Computed values

With one-shot HSE06 on r2SCAN+rVV10 orbitals and geometries, we obtain for a free-standing (100) film of 8 cation layers cut from tetragonal (P42/nmc) HfO2 (indexed on a 3.6 × 3.6 × 5.2 Å cell, with 3 HCl taken up on each face per 37 Å² cell) (remark: this method missed its lab check; some molecules are loosely bound and turn easily; sensitive to the arrangement of H; the k-mesh can miss a band edge) an ionisation potential from the bulk valence band maximum averaged over the two faces of 9.14 eV.
With one-shot HSE06 on r2SCAN+rVV10 orbitals and geometries, we obtain for a substrate-free ZrO$_{2}$ film 8 cation layers thick, cut parallel to the (011) plane of the non-polar Pbcn crystal (hkl in the 5.0 × 5.6 × 5.2 Å cell setting, 2 H$_{2}$O/38 Å² adsorbed on each face) (remark: not checked against measurements; the Pbcn crystal isn't quite a minimum; it may have no barrier to the lower form; sensitive to the arrangement of H; only metastable; the k-mesh can miss a band edge) an ionisation potential averaged over the two faces of 7.79 eV, an electron affinity χ (two-surface average) of 1.92 eV and a calculated E$_{gap}$ (counting any surface states) of 5.87 eV.